DFT results

Formula & Symmetry & Method & Remark & Result \\
\hline
UMnZn2 & P21/m & DFT-r2SCAN & - & maximum magnetic moment on an individual atom 0.84 μ_B; volume magnetization μ0M 0.05 T; magnitude of the spin polarisation of the Fermi-level density of states 29 % \\
monoclinic Cu₁₆In₇HfO₃₂ & C2, no. 5 & r2SCAN+U & the magnetic order is undecided & maximum magnetic moment on an individual atom 0.62 μ_B; volume magnetization μ0M 0.18 T; magnitude of the spin polarisation of the Fermi-level density of states 100 %; energy of the lowest non-ferromagnetic order relative to the ferromagnetic state 0.0 meV per magnetic atom \\
monoclinic NaGdI₄ & P2/c, no. 13 & DFT-r2SCAN & - & maximum magnetic moment on an individual atom 7.00 μ_B; volume magnetization μ0M 0.00 T; energy of the lowest non-ferromagnetic order relative to the ferromagnetic state -1 meV per magnetic atom \\
rhombohedral Ba₄BiO₆ & R3̄c, no. 167 & DFT-r2SCAN & the magnetic order is undecided & maximum magnetic moment on an individual atom 0.13 μ_B; volume magnetization μ0M 0.05 T \\
monoclinic Nd₂NiCoO₆ & P2₁/c, no. 14 & DFT-r2SCAN & 4f moments left out & maximum magnetic moment on an individual atom 1.46 μ_B; volume magnetization μ0M 0.31 T; energy of the lowest non-ferromagnetic order relative to the ferromagnetic state 38 meV per magnetic atom \\
orthorhombic UWSi & Pnma, no. 62 & DFT-r2SCAN & - & maximum magnetic moment on an individual atom 1.38 μ_B; volume magnetization μ0M 0.36 T; magnitude of the spin polarisation of the Fermi-level density of states 8 %; energy of the lowest non-ferromagnetic order relative to the ferromagnetic state 8 meV per magnetic atom \\
monoclinic U₂Au₃Ga & C2/c, no. 15 & DFT-r2SCAN & - & maximum magnetic moment on an individual atom 2.52 μ_B; volume magnetization μ0M 0.00 T; magnitude of the spin polarisation of the Fermi-level density of states 0.00 %; energy of the lowest non-ferromagnetic order relative to the ferromagnetic state -23 meV per magnetic atom \\
orthorhombic GaSn₁₅O₃₂ & Fmmm, no. 69 & B3LYP & the magnetic order is undecided & maximum magnetic moment on an individual atom 0.19 μ_B; volume magnetization μ0M 0.02 T \\